Calculated properties

* amorphous InGaZnO4 (cooled at 270 K/ps), Ga atom (bonded to 4 O; 3.50 Å from the defect) at interstitial H (charge -1; as a hydroxyl; nearest metals Zn at 2.4 Å, Zn at 2.5 Å, Ga at 2.5 Å, Zn at 2.9 Å and Zn at 3.1 Å): HSE06 on r²SCAN geometries (remark: such values missed their lab check; a learned potential made the glass; metals trap two of the electrons, and in HSE06 such forms are almost never as stable as charge +1) ⁷¹Ga quadrupole coupling C_Q (eQV_zz/h) 18.1 MHz